r²SCAN+rVV10 predicts that K₆MoBr₁₂ (R3̄, rhombohedral) has a Mo–Br nearest-neighbor distance of 2.48 Å and a K–Br nearest-neighbor distance of 3.14 Å.
r²SCAN predicts that Ba₃CaSi₂ (Ibam, orthorhombic) has a Ca–Si nearest-neighbor distance of 3.09 Å and a Ba–Si nearest-neighbor distance of 3.26 Å.
r²SCAN predicts that PtHg₂ (P4/mmm, tetragonal) has a Pt–Hg nearest-neighbor distance of 2.80 Å.
r²SCAN+rVV10 gives CsAcVS4 (P21/m) a V–S nearest-neighbor distance of 2.18 Å, an Ac–S nearest-neighbor distance of 3.01 Å and a Cs–S nearest-neighbor distance of 3.57 Å.
r²SCAN gives CeCuPH (P3̄m1, trigonal) a Cu–H nearest-neighbor distance of 1.67 Å, a Cu–P nearest-neighbor distance of 2.35 Å, a Ce–H nearest-neighbor distance of 2.36 Å and a Ce–P nearest-neighbor distance of 2.98 Å.
r²SCAN gives Ca₂MgIr₃Ga₄ (P4̄m2, tetragonal) an Ir–Ga nearest-neighbor distance of 2.47 Å, a Mg–Ga nearest-neighbor distance of 2.61 Å and a Ca–Ir nearest-neighbor distance of 3.12 Å.
r²SCAN+rVV10 gives EuInI3 (Cmcm) a Eu–I nearest-neighbor distance of 3.20 Å and an In–I nearest-neighbor distance of 3.39 Å.
r²SCAN gives Ti₈TaNb₆ (R3̄, rhombohedral) a Nb–Nb nearest-neighbor distance of 2.77 Å, a Ti–Ti nearest-neighbor distance of 2.78 Å and a Ti–Ta nearest-neighbor distance of 2.84 Å.
r²SCAN predicts that K₃BeH₅ (I4/mcm, tetragonal) has a Be–H nearest-neighbor distance of 1.46 Å and a K–H nearest-neighbor distance of 2.66 Å.
r²SCAN+U+rVV10 gives CsMgMn2Cl8 (P-3) a Mn–Cl nearest-neighbor distance of 2.26 Å, a Mg–Cl nearest-neighbor distance of 2.50 Å and a Cs–Cl nearest-neighbor distance of 3.61 Å.
r²SCAN+U gives MnNb4O12 (P1) a Nb–O nearest-neighbor distance of 1.78 Å and a Mn–O nearest-neighbor distance of 1.84 Å.
r²SCAN predicts that PdNb3S6 (P6322) has a Nb–S nearest-neighbor distance of 2.46 Å and a Pd–S nearest-neighbor distance of 2.50 Å.
r²SCAN+rVV10 gives KAmBr₃ (Cmcm, orthorhombic) an Am–Br nearest-neighbor distance of 2.97 Å and a K–Br nearest-neighbor distance of 3.23 Å.
r²SCAN predicts that Ba₈AuGa₂ (C2/m, monoclinic) has a Ba–Ga nearest-neighbor distance of 3.36 Å and a Ba–Au nearest-neighbor distance of 3.46 Å.
r²SCAN gives Hf₂TiZn₆ (P6/mmm, hexagonal) a Zn–Zn nearest-neighbor distance of 2.44 Å, a Ti–Zn nearest-neighbor distance of 2.88 Å and a Hf–Zn nearest-neighbor distance of 2.91 Å.
r²SCAN predicts that LaHfB4 (P6/mmm) has a B–B nearest-neighbor distance of 1.85 Å, a Hf–B nearest-neighbor distance of 2.51 Å and a La–B nearest-neighbor distance of 2.93 Å.
r²SCAN+U gives Co₂OF₃ (C2/m, monoclinic) a Co–O nearest-neighbor distance of 1.74 Å and a Co–F nearest-neighbor distance of 1.99 Å.
r²SCAN+U predicts that Na4FeAl3O8 (P1) has an Al–O nearest-neighbor distance of 1.76 Å, a Fe–O nearest-neighbor distance of 1.87 Å and a Na–O nearest-neighbor distance of 2.25 Å.
r²SCAN predicts that Ca2Zn12Al5 (R-3m) has a Zn–Zn nearest-neighbor distance of 2.57 Å, a Zn–Al nearest-neighbor distance of 2.59 Å, an Al–Al nearest-neighbor distance of 2.61 Å and a Ca–Al nearest-neighbor distance of 3.14 Å.
r²SCAN+U predicts that delafossite CuCoO₂ has a Cu–O nearest-neighbor distance of 1.84 Å and a Co–O nearest-neighbor distance of 1.91 Å.
r²SCAN gives Sr₂AgGa₂ (Amm2, orthorhombic) a Ga–Ga nearest-neighbor distance of 2.74 Å, an Ag–Ga nearest-neighbor distance of 2.79 Å, a Sr–Ga nearest-neighbor distance of 3.25 Å and a Sr–Ag nearest-neighbor distance of 3.26 Å.
r²SCAN predicts that Y₂PdAgGa₄ (Amm2, orthorhombic) has a Ga–Ga nearest-neighbor distance of 2.53 Å, a Pd–Ga nearest-neighbor distance of 2.67 Å, an Ag–Ga nearest-neighbor distance of 2.70 Å, an Y–Pd nearest-neighbor distance of 2.97 Å and an Y–Ag nearest-neighbor distance of 3.00 Å.
r²SCAN+rVV10 predicts that Sn5GeSb4 (I4/mmm) has a Sn–Ge nearest-neighbor distance of 2.85 Å and a Sn–Sb nearest-neighbor distance of 3.02 Å.
r²SCAN gives Y₂NiIrAl (Imm2, orthorhombic) a Ni–Al nearest-neighbor distance of 2.50 Å, an Ir–Al nearest-neighbor distance of 2.58 Å and an Y–Ni nearest-neighbor distance of 2.90 Å.
r²SCAN+rVV10 gives Sn2OBr2 (C2/m) a Sn–O nearest-neighbor distance of 2.05 Å and a Sn–Br nearest-neighbor distance of 2.95 Å.
r²SCAN+rVV10 gives Rb₃LiCe₂Se₆ (C2/m, monoclinic) a Ce–Se nearest-neighbor distance of 2.86 Å, a Li–Se nearest-neighbor distance of 2.94 Å and a Rb–Se nearest-neighbor distance of 3.38 Å.
r²SCAN gives Zr3RhGa3Ge2 (P-62m) a Rh–Ga nearest-neighbor distance of 2.55 Å, a Ga–Ge nearest-neighbor distance of 2.61 Å and a Zr–Rh nearest-neighbor distance of 2.82 Å.
r²SCAN predicts that CaLa₃Co (C2/m, monoclinic) has a La–Co nearest-neighbor distance of 2.45 Å and a Ca–La nearest-neighbor distance of 3.87 Å.
r²SCAN gives Ba₄Mg₃ (R3̄m, rhombohedral) a Ba–Mg nearest-neighbor distance of 3.68 Å.
r²SCAN predicts that HfRhAl (P-62m) has a Rh–Al nearest-neighbor distance of 2.52 Å and a Hf–Rh nearest-neighbor distance of 2.76 Å.
r²SCAN predicts that LaIrAl4 (Pmma) has an Ir–Al nearest-neighbor distance of 2.38 Å and a La–Ir nearest-neighbor distance of 3.05 Å.
r²SCAN gives Rh₆PdPt (P4/mmm, tetragonal) a Rh–Pt nearest-neighbor distance of 2.70 Å, a Rh–Rh nearest-neighbor distance of 2.70 Å and a Rh–Pd nearest-neighbor distance of 2.71 Å.